Computed values

Task: estimate the r2SCAN+rVV10 result for SnCa₂P in Cmcm.
Answer: real dielectric function ε1(633 nm) 8.1 and imaginary part of the dielectric function at 633 nm 14

Task: estimate the r2SCAN result for ordered TiTa₀.₅Nb₀.₅ in F4̄3m.
Answer: shear modulus μ 29.0 GPa, Young's modulus 81.5 GPa, Poisson's ratio ν 0.40, density 8.66 g cm⁻³, bulk modulus 143 GPa and elastic anisotropy index Aᵁ 0.06

Q: What does r2SCAN+rVV10 shifted to the HSE06 gap give for In7GaP8 in F-43m?
A: The refractive index n (λ → ∞) is 3.02, the ε∞ is 9.13, the n at 589 nm is 3.41, the optical absorption edge at 1 μm⁻¹ (direct transitions only) is 1.45 eV, the theoretical onset–gap separation (E_onset − E_gap) is 0.04 eV and the optical absorption edge at 10 μm⁻¹ (direct transitions only) is 2.74 eV.

Task: estimate the r2SCAN+rVV10 result for C₉H₁₁Cl₂NO₂ in C2/m.
Answer: electric field gradient Vzz at N -7.26 ×10²¹ V/m², quadrupole asymmetry parameter for nitrogen 0.43, magnitude of the N quadrupole coupling constant 3.59 MHz and max. NQR freq. (N) 3.08 MHz

Task: estimate the r2SCAN result for Ti2RhGa in P4/mmm.
Answer: average QTAIM charge of Ti 1.20 e, average QTAIM charge of Rh -1.58 e and average QTAIM charge of Ga -0.81 e

Task: estimate the r2SCAN+U result for ZrMn₂F₈ in I4̄.
Answer: E(VB) − E(VB−1) in the spin channel of the valence-band maximum 0.00 eV

Task: estimate the HSE06 result for V3O3(PO4)2 in P21/c.
Answer: theoretical electronic band gap 2.4 eV

Q: What does r2SCAN+rVV10 give for AgSn3Se6 in R3?
A: The shear modulus μ is 18.3 GPa, the Young's modulus is 48.8 GPa, the Poisson's ratio ν is 0.34, the density is 6.04 g cm⁻³, the bulk modulus is 47.1 GPa and the elastic anisotropy index Aᵁ is 0.66.

Task: estimate the r2SCAN+rVV10 result for KAuH2Cl8 in P-1.
Answer: m* of holes at 18° from the a-axis 2.9 m₀, m*h (∥ [11̄1̄]) 7.9 m₀ and hole effective mass along a direction 6° from [111̄] 9.7 m₀

Task: estimate the r2SCAN shifted to the HSE06 gap result for CaLiOCl in P6₃mc.
Answer: ordinary refractive index at 589 nm 1.74 and refractive index nc at 589 nm 1.69

Task: estimate the r2SCAN result for Ga₄AuCu₃Ca₂ in P4̄m2.
Answer: ρλ figure of merit along the worst transport axis 22.2 ×10⁻¹⁶ Ω m²

Task: estimate the r2SCAN result for HgCaP₂O₇ in P1̄.
Answer: average QTAIM charge of Ca 1.69 e, average QTAIM charge of Hg 1.24 e, average QTAIM charge of P 3.87 e and average QTAIM charge of O -1.52 e